First-principles data

PBEsol gives BaEu3Ti4O10 (space group I4/mmm) a D(E) averaged from about 0.4 eV below to about 0.4 eV above EF of 1.231 states/eV per atom, a spin polarization near EF of 73.17 %, a highest spin moment of any atom of 6.700 Bohr magnetons and a ΔH_mix relative to Ba₂Ti₂O₅ (P4/mmm) and Eu₂Ti₂O₅ (P4/mmm) of 33.10 meV/atom.